DFT results

We ran DFT (PBEsol) on SeTe2Zn3 in P3m1 and found that its frequency of the lowest Γ-point optical mode (negative values denote imaginary frequencies) is 38.23 cm-1.